Rb2GeCl4Br2 (I4/mmm), V_Cl^0, 36-atom cell by r2SCAN => average outward breathing displacement of the defect's nearest neighbours 0.122 Å, max. displacement of host atoms 0.162 Å
BaGa3Si (I4mm), V_Ga^0 (5-fold site), 45-atom cell by r2SCAN => average outward breathing displacement of the defect's nearest neighbours -0.061 Å, max. displacement of host atoms 0.099 Å
In3Ga3AlAs7 (P1), neutral Al-on-Ga antisite (site 2 of 3), 28-atom cell by HSE06 => average outward breathing displacement of the defect's nearest neighbours -0.005 Å, max. displacement of host atoms 0.006 Å
Hf3N2O3 (Cmc21), V_N^0 (3-fold site), 32-atom cell by HSE06 => average outward breathing displacement of the defect's nearest neighbours -0.011 Å, max. displacement of host atoms 0.103 Å
TiRh4Al3 (P4/mmm), neutral Al vacancy (site 2 of 3), 32-atom cell by r2SCAN => average outward breathing displacement of the defect's nearest neighbours 0.009 Å, max. displacement of host atoms 0.068 Å
ThIrSi3 (I4mm), Si_Ir^0, under -2% of biaxial strain in the (001) plane (on the ordered crystal's own axes), 25-atom cell by PBEsol => average outward breathing displacement of the defect's nearest neighbours 0.028 Å, max. displacement of host atoms 0.283 Å
PBr5 (Pbcm), V_Br^0 (site 1 of 4), 48-atom cell by PBEsol => average outward breathing displacement of the defect's nearest neighbours -0.161 Å, max. displacement of host atoms 0.168 Å
CdSn6ZnO8 (Pm), V_O^0 (site 6 of 8), 32-atom cell by r2SCAN+D3(BJ) => average outward breathing displacement of the defect's nearest neighbours 0.024 Å, max. displacement of host atoms 0.373 Å
PuRhGa (P31m), V_Rh^0 (next to 3 Ga and 6 Pu), 27-atom cell by PBEsol (remark: not the ground state) => average outward breathing displacement of the defect's nearest neighbours -0.015 Å, max. displacement of host atoms 0.050 Å
Cr2Pd9Sb (P4/mmm), V_Pd^0 (site 2 of 4), 24-atom cell by r2SCAN => average outward breathing displacement of the defect's nearest neighbours -0.036 Å, max. displacement of host atoms 0.071 Å
CrNi3S4 (P-43m), V_S^0, 32-atom cell by r2SCAN => average outward breathing displacement of the defect's nearest neighbours 0.214 Å, max. displacement of host atoms 0.337 Å
Y5Ir2In4 (Pbam), V_In^0 (13-fold site), 44-atom cell by r2SCAN => average outward breathing displacement of the defect's nearest neighbours -0.006 Å, max. displacement of host atoms 0.108 Å
Au2AgSn (P4/mmm), neutral Au vacancy, 32-atom cell by r2SCAN => average outward breathing displacement of the defect's nearest neighbours -0.056 Å, max. displacement of host atoms 0.102 Å
Ge3C2 (Imm2), V_C^0 (site 2 of 2), 30-atom cell by r2SCAN => average outward breathing displacement of the defect's nearest neighbours -0.140 Å, max. displacement of host atoms 0.596 Å
Hf3Ti2Se10 (P-3m1), neutral Se vacancy (site 1 of 5), 45-atom cell by r2SCAN+D3(BJ) => average outward breathing displacement of the defect's nearest neighbours 0.289 Å, max. displacement of host atoms 0.308 Å
Zr5S8 (C2/m), V_Zr^0 (site 3 of 3), 26-atom cell by r2SCAN => average outward breathing displacement of the defect's nearest neighbours 0.041 Å, max. displacement of host atoms 0.248 Å
SrAl6HfO12 (C2), V_Al^0 (site 4 of 4), 40-atom cell by HSE06 => average outward breathing displacement of the defect's nearest neighbours -0.118 Å, max. displacement of host atoms 1.658 Å
Cu4BiP10 (R3m), V_P^0 (site 2 of 4), 30-atom cell by r2SCAN => average outward breathing displacement of the defect's nearest neighbours 0.189 Å, max. displacement of host atoms 0.676 Å
Cu8In3Sn (P3m1), V_Cu^0 (site 3 of 4), 36-atom cell by r2SCAN => average outward breathing displacement of the defect's nearest neighbours -0.022 Å, max. displacement of host atoms 0.080 Å
gunningite (H2ZnSO5), V_O^0 (next to 1 H and 1 S), 36-atom cell by HSE06 => average outward breathing displacement of the defect's nearest neighbours 0.065 Å, max. displacement of host atoms 0.379 Å
WCr4Al (F-43m), neutral W vacancy, 24-atom cell by r2SCAN => average outward breathing displacement of the defect's nearest neighbours 0.001 Å, max. displacement of host atoms 0.029 Å
Ni2InSn (Pmm2), V_Sn^0 (site 1 of 3), 24-atom cell by r2SCAN => average outward breathing displacement of the defect's nearest neighbours 0.044 Å, max. displacement of host atoms 0.061 Å
SrCu3O4 (Pm-3n), V_Cu^0, 32-atom cell by r2SCAN => average outward breathing displacement of the defect's nearest neighbours 0.412 Å, max. displacement of host atoms 0.412 Å
HfTi5Ga6 (Immm), V_Ti^0 (site 1 of 3), 36-atom cell by r2SCAN => average outward breathing displacement of the defect's nearest neighbours -0.032 Å, max. displacement of host atoms 0.077 Å
Ti6AuAs2 (P31m), V_Ti^0 (6-fold site), 27-atom cell by r2SCAN => average outward breathing displacement of the defect's nearest neighbours -0.276 Å, max. displacement of host atoms 1.075 Å
Ca3As2P (P-62m), V_Ca^0 (site 2 of 2), 36-atom cell by r2SCAN => average outward breathing displacement of the defect's nearest neighbours 0.071 Å, max. displacement of host atoms 0.133 Å
In3Ga3As2Sb4 (P3m1), neutral Ga vacancy (site 3 of 3), 36-atom cell by r2SCAN => average outward breathing displacement of the defect's nearest neighbours -0.259 Å, max. displacement of host atoms 0.361 Å
In2Al2AsSb3 (P1), Al_As^0, 32-atom cell by r2SCAN => average outward breathing displacement of the defect's nearest neighbours 0.029 Å, max. displacement of host atoms 0.156 Å
Sc5Fe2Cu (Fmmm), V_Sc^0 (5-fold site), 32-atom cell by r2SCAN => average outward breathing displacement of the defect's nearest neighbours 0.261 Å, max. displacement of host atoms 0.829 Å
BaPd2Al5 (Immm), neutral Pd vacancy, 32-atom cell by r2SCAN => average outward breathing displacement of the defect's nearest neighbours -0.030 Å, max. displacement of host atoms 0.317 Å
VB3 (C2/m), Vac_B^0 (7-fold site), 24-atom cell by r2SCAN => average outward breathing displacement of the defect's nearest neighbours 0.060 Å, max. displacement of host atoms 0.101 Å
TiSn3NbS10 (P3m1), neutral S vacancy (site 1 of 10), 45-atom cell by r2SCAN+D3(BJ) => average outward breathing displacement of the defect's nearest neighbours -0.003 Å, max. displacement of host atoms 0.689 Å